Cd2Hg3Se2Te3 [Cm], neutral antisite Se on the Te sublattice (Se_{Te}) (next to 1 Cd and 3 Hg), 30-atom host supercell / DFT-r2SCAN / average displacement of first-nearest-neighbor atoms away from the defect site: -0.125 Å / maximum host-atom displacement Δr_max: 0.181 Å
ScSe2, neutral Se vacancy (V_{Se}) (4-fold site) in a sheet, 36-atom host supercell / HISS / calculated largest spacing between adjacent energy levels near the Fermi level: 2.870 eV / calculated energy of the lowest unoccupied state relative to the highest occupied state: 2.870 eV
Y2Sc2CSb2 [I4/mmm], (100) surface plane, film 4.4 angstroms in thickness / DFT-PBEsol / work function: 3.20 eV
Ra2ZrSnO6 [Fm-3m], Rb substituting for Ra, 1 in 8 / DFT-r2SCAN / maximum local spin moment: 0.046 μB
ZrV3Mo2Ge4 [Amm2] / DFT-r2SCAN / volume: 15.3 Å^3/atom
MgAu2O4 [C2/c], neutral Au vacancy (V_{Au}), 28-atom host supercell / optB88-vdW / net magnetic moment of the simulation cell (spin only): 3 μB / maximum local spin moment: 0.533 μB
U3O8 [P-31m] / AM05+U / maximum local spin moment: 1.260 μB
Cu3Zn [P63/mmc] / AM05 / average DOS within approximately ±0.2 eV of the Fermi level: 0.263 states/eV per atom